NaBaSrO₆I (F-43m)
functional: MN12-L
me*: 0.48 m₀

Na₂ZnSnSSe₃ (Cm)
functional: r2SCAN
me*: 0.21 m₀

LiO₂Cl (P4₂/ncm), sheet, 1 ML
functional: r2SCAN+D3(BJ)
me*: 1.27 m₀

Ga₅As₄Sb (I-4)
functional: PBEsol
remark: doubtful: the gap is so narrow that the bands may be inverted
me*: 0.02 m₀

RhTeCl (C2/m), sheet, 1 layer
functional: rVV10
me*: 0.44 m₀

PtI2Br (C2/c)
functional: r2SCAN
me*: 0.43 m₀

ZnCd3SSe2Te (Amm2)
functional: TASK
me*: 0.17 m₀

BaBi₂O₄ (R-3m), sheet, 3 ML
functional: r2SCAN+rVV10
me*: 1.47 m₀

Au4In4Te3Se5 (P1)
functional: PBEsol
me*: 0.31 m₀

AlInGa3P5 (Cm)
functional: HSE06
remark: doubtful
me*: 0.36 m₀

Ag2GaBO4 (I-4)
functional: r2SCAN
me*: 0.31 m₀

tricalcium aluminate (Ca₃Al₂O₆) (I4/mmm)
functional: WC
me*: 0.55 m₀

SnGeBi4Te8 (P2/m), sheet, 1 layer
functional: r2SCAN+rVV10
me*: 0.12 m₀

KMg₃CdP₃ (Pmm2)
functional: LDA
me*: 0.37 m₀

LiTlHgTe₂ (C2/m)
functional: r2SCAN
me*: 0.21 m₀

CdBeZnHgTe4 (I-4)
functional: PBEsol
me*: 0.08 m₀